compound; case; method; remark; Al 2p binding energy shift with respect to the pristine bulk [eV]; initial-state component of the aluminum 2p XPS chemical shift, referenced to the defect-free host [eV]; final-state contribution to the Al 2p core-level shift relative to the perfect crystal [eV]
α-aluminum(III) oxide; substitutional P impurity at the Al site, charge -2, atom: Al with 6 O at 1.82 to 2.35 Å, 2.5 Å from the defect; r²SCAN ΔSCF; such values missed their lab check, which had only other elements; -0.79; -0.47; -0.32
AlN (aluminium nitride); H–H complex (H_i–H_i), charge 0, atom: Al with 1 H at 1.85 Å and 4 N at 1.88 to 1.93 Å, 1.8 Å from the defect; r²SCAN ΔSCF; such values missed their lab check, which had only other elements; 0.19; 0.24; -0.05